Calculated properties

[DFT (r2SCAN)] AgRhTe2 (space group R3m) (remark: the crystal is unstable): energy given off on taking up solid S = 1.46 eV per S atom
[DFT (r2SCAN)] α-dicobalt silicide: energy given off on taking up solid S = 1.03 eV per S atom, mass that the first step takes up as S = 22.0 %